Simulation summary

Compound  Case  Functional  Remark  Activation energy from the adsorbed reactant [eV]
the reaction CHNH2* → CNH2* + H* on Mo(111)  -  optB88-vdW//rev-vdW-DF2  the same calculation in rev-vdW-DF2 missed its lab check  0.35
reaction Ru(Me-amd)(CO)* → Ru(CO)* + Me-amd* on Ru(0001)  Me-amd: N,N'-dimethylacetamidinate  RPBE//rev-vdW-DF2  -  0.44